PBEsol ΔSCF on r2SCAN+rVV10 geometries run on H–Si(100)(2×1) with one Si–H bond per dimer atom, C atom (in C5HCuF6O2; bonded to 3 F and C; one of 2 alike) of the adsorbed product of the step Si-H* + Cu(hfac)2 → Si-Cu(hfac)* + Hhfac, θ = 0.85 nm⁻² (remark: not checked against measurements; the product may have lower forms) finished: XPS chemical shift of C 1s vs. C bonded to 4 H in CH4(g) = 5.73 eV